Calculated properties

formula, space group, theory, result, expt.
LaTeCl, Pnma, "a calculation of effective masses (r2SCAN on HSE06+D3's structure, without spin-orbit coupling)", hole effective mass in the lightest direction 0.48 m_e; effective hole mass mh* along the direction of largest mass 2.76 m_e; splitting between the top two valence bands at the VBM 0.23 eV; smallest splitting between the lowest and next conduction bands near the conduction band minimum 0.79 eV; minimum energy spacing between the highest and second-highest valence bands near the band edge 0.16 eV, -
GaO5ScZn2, "R3m, No. 160", "a calculation of effective masses (r2SCAN on HSE06's structure, without spin-orbit coupling)", hole effective mass in the lightest direction 1.70 m_e; effective hole mass mh* along the direction of largest mass 24.43 m_e; splitting between the top two valence bands at the VBM 0.00 eV; smallest splitting between the lowest and next conduction bands near the conduction band minimum 1.98 eV; minimum energy spacing between the highest and second-highest valence bands near the band edge 0.00 eV, -
BaHK2Sb, "P4/mmm, No. 123", "a calculation of effective masses (r2SCAN on HSE06's structure, without spin-orbit coupling)", hole effective mass in the lightest direction 0.26 m_e; effective hole mass mh* along the direction of largest mass 4.44 m_e; splitting between the top two valence bands at the VBM 0.00 eV; smallest splitting between the lowest and next conduction bands near the conduction band minimum 0.00 eV; minimum energy spacing between the highest and second-highest valence bands near the band edge 0.00 eV, -
InTe, P63/mmc, "a calculation of effective masses (r2SCAN on LDA's structure, without spin-orbit coupling)", hole effective mass in the lightest direction 0.10 m_e; effective hole mass mh* along the direction of largest mass 1.05 m_e; hole DOS mass 0.51 m_e; splitting between the top two valence bands at the VBM 1.08 eV; minimum energy spacing between the highest and second-highest valence bands near the band edge 0.99 eV; larger of the average electron and hole effective masses 0.26 m_e, "InTe (tetragonal, I4/mcm): hole mass 0.26 m_e"